Computed values

With harmonic transition-state theory on RPBE//rev-vdW-DF2, we obtain for the reaction Mo(C6H6)2* → Mo(cyclo[CCHCHCHCHCH])(C6H6)* + H* on Mo(321) precovered with 10.8 O per nm² (1.67 nm² cell) (remark: any barrier to entering the layer is left out; may be too fast, as any rise to the separated fragments isn't counted) a log10 of the unblocked reaction probability per gas-surface encounter at 300 °C (no blocking by the layer) of -11.4.

With harmonic transition-state theory on optB88-vdW//rev-vdW-DF2, we obtain for the reaction SiHCl3* → SiCl3* + H* on Si-terminated MnP-type RhSi(011) (axes b < a < c) precovered with 3.8 CH2CHCH2 per nm² (1.58 nm² cell) (remark: the same calculation in rev-vdW-DF2 missed its lab check on clean surfaces' barriers; the layer has a lower arrangement that the search missed; the layer rearranges into a higher form than its reference, and a lower one may exist; any barrier to entering the layer is left out; may be too fast, as any rise to the separated fragments isn't counted; further bonds break past the saddle) a log10 of the unblocked reaction probability per gas-surface encounter at 300 °C (no blocking by the layer) of -1.6.

With harmonic transition-state theory on RPBE//rev-vdW-DF2, we obtain for Si₃H₈* → SiH₃SiHSiH₃* + H* on tetragonal WSi₂(112), Si-terminated, 4.8 CH₃ nm⁻² precoverage (1.24 nm² cell) (remark: the barrier may be too high, as the path starts above the reactants' lowest state; the surface itself rearranges; the layer rearranges into a higher form than its reference, and a lower one may exist) a log10 of the unblocked reaction probability per gas-surface encounter at 300 °C (no blocking by the layer) of -25.9.

With harmonic transition-state theory on RPBE//rev-vdW-DF2, we obtain for the reaction Co(CO)₄* → Co(CO)₃* + CO* on the Al/Co termination of CoAl(110) precovered by CH₃CH(CH₂)CH₃ at 2.2 per nm² (0.91 nm² cell) (remark: may be too fast, as any rise to the separated fragments isn't counted) a log10 of the unblocked reaction probability per gas-surface encounter at 300 °C (no blocking by the layer) of 0.0.